DFT results

TiCrNiAl (space group F-43m), +2.4% uniaxial strain along [001]
functional: LDA
net magnetic moment μ: 0.65 μ_B/atom

La2CuAgPt4Zn4 (space group P2/m)
functional: PBEsol
mean density of states in a window of roughly ±0.4 eV centred on EF: 0.431 states/eV per atom
polycrystalline shear modulus in the Voigt-Reuss-Hill approximation: 60.66 GPa
E_VRH: 158.7 GPa
largest normal-mode wavenumber at the simulation cell's Brillouin-zone center: 272.0 1/cm
mixing enthalpy with respect to Cccm LaAgPt2Zn2 and Cccm LaCuPt2Zn2: 0.509 meV atom⁻¹
ν_VRH: 0.308

Ti2Nb5 (space group R-3m)
functional: MACE-MPA-0 (machine-learned potential)
B0: 140 GPa

r-boron nitride (space group R3m), uniaxial [11-20] strain of +1.5%
functional: r2SCAN+rVV10
remark: doubtful
κl,avg (300 K): 312.8 W m-1 K-1
κph(300 K) perpendicular to the c axis: 463.4 W m-1 K-1
lattice thermal conductivity κL along c at 300 K: 11.54 W m-1 K-1
average κL at 300 K (isotopically pure): 369.7 W m-1 K-1
expt.: unstrained BN (hexagonal (α-BN), P63/mmc): thermal conductivity 2.9 W/(m K) (along c); unstrained BN (phase not stated): thermal conductivity 60 W/(m K) (ceramic, 298 to 373 K), thermal conductivity 390 W/(m K) (polycrystal, in the basal plane, 300 K, pyrolytic, 4.4% porosity)

GeSe2 (space group I4/mcm)
functional: SevenNet-l3i5 (machine-learned potential)
remark: without LO-TO splitting
highest-frequency Γ mode without LO–TO splitting: 263 1/cm

NbV3Pd8 (space group C2/m)
functional: vdW-DF
mean density of states in a window of roughly ±0.4 eV centred on EF: 0.801 states/eV per atom

CaCuAgSi2 (space group I-4m2)
functional: N12
formation enthalpy: -0.33 eV/atom

strontium carbonate (space group R32)
functional: HSE06
calculated bandgap: 6.38 eV

silicon(IV) sulfide (space group P3_221)
functional: r2SCAN+D3(BJ)-ATM
calculated bandgap: 2.79 eV

ordered Al2Se0.5S2.5 (space group P1)
functional: r2SCAN+rVV10
formation enthalpy: -1.26 eV/atom

Ag2MnInO4 (space group C2/m)
functional: LDA
mean density of states in a window of roughly ±0.4 eV centred on EF: 0.173 states/eV per atom
largest single-site spin moment (m_max): 3.352 Bohr magnetons

BaAg3Pb (space group I4mm)
functional: PBEsol
remark: without LO-TO splitting
highest-frequency Γ mode without LO–TO splitting: 149 1/cm

In2AlBAs4 (space group Amm2), at the lattice parameters of In2AlBP4
functional: HSE06
calculated minimum vertical band gap: 0.526 eV

Sr3Ga2As4 (space group C2/c)
functional: HSE06
ρ: 4.771 g/cm^3
average nearest-neighbor distance: 2.687 angstrom
lattice parameter a: 13.57 angstrom
b-axis lattice constant: 10.53 angstrom
unit-cell edge length c: 6.841 angstrom
conventional-cell β: 90.19 degrees
expt.: density 4.847 g/cm³ (single crystal, 200 K, calculated from X-ray cell)

Pb2CrO4 (space group I4/mmm)
functional: PBEsol+SOC
mean density of states in a window of roughly ±0.2 eV centred on EF: 0.399 states/eV per atom
largest single-site spin moment (m_max): 1.916 Bohr magnetons
maximum absolute site-resolved orbital moment m_orb: 0.005 Bohr magnetons

Ba2GaVO6 (space group Fm-3m)
functional: r²SCAN
average volume per atom: 12.3 A^3/atom

CdMgSSe (space group P3m1)
functional: PET-OMat-S (machine-learned potential)
remark: without LO-TO splitting
highest-frequency Γ mode without LO–TO splitting: 353 1/cm

Sr2CN2O (space group R-3m)
functional: HSE06
calculated minimum vertical band gap: 5.086 eV

HgB2C8N8 (space group P-3m1), ε_biax = +3% in the (0001) plane
functional: HSE06+D3
lowest optical phonon frequency at Γ (imaginary shown as negative): 51.14 1/cm

LuNi4Ga (space group F-43m)
functional: PBEsol
lowest optical phonon frequency at Γ (imaginary shown as negative): 90.96 1/cm
electron-phonon coupling constant λ: 0.400
mean free path of electrons at 300 K: 3.379 nm

SrAuAl3 (space group I4mm)
functional: PBEsol
lowest optical phonon frequency at Γ (imaginary shown as negative): 93.38 1/cm
e-ph resistivity at 300 K (I ∥ ab): 12.80 uOhm cm
ρc (phonon-limited, 300 K): 13.86 uOhm cm
electron-phonon coupling constant λ: 0.342
mean free path of electrons at 300 K: 10.80 nm

ordered In0.2Ga0.8As (space group Imm2)
functional: optB88-vdW
remark: doubtful: it includes the strain energy of another functional's geometry
formation enthalpy: -0.29 eV/atom

BeCN2 (space group I-42d), at 3 GPa
functional: r²SCAN
remark: without LO-TO splitting
highest-frequency Γ mode without LO–TO splitting: 2215 1/cm

L12 trinickel aluminide, ε_biax = +3.6% in the (110) plane
functional: SOGGA
remark: without LO-TO splitting
highest-frequency Γ mode without LO–TO splitting: 352 1/cm